## Si, substitutional Ta dopant, q = +1, Ta displaced from the lattice site after relaxation
DFT-HSE06 results
remark: from a small supercell, whose images affect the defect strongly
distance from Ta to Si (the 3 nearest Si among the neighbors of Ta and of its starting site): 2.45 Å
stretching force constant between Ta and Si (the 3 nearest Si among the neighbors of Ta and of its starting site): 11.4 eV/Å²
distance from Ta to Si (the 4th nearest Si among the neighbors of Ta and of its starting site): 2.76 Å
stretching force constant between Ta and Si (the 4th nearest Si among the neighbors of Ta and of its starting site): 3.5 eV/Å²